Computed values

2H-WSe2, selenium vacancy neighboring phosphorus substituting for selenium (V_Se–P_Se), 2H polytype, at the measured lattice, charge -1, atom: Se with 3 W at 2.49 to 2.51 Å, 3.5 Å from the defect by r²SCAN -> Bader charge of Se (ground state) -0.55 e, change in the Bader charge of Se (from the perfect crystal) -0.01 e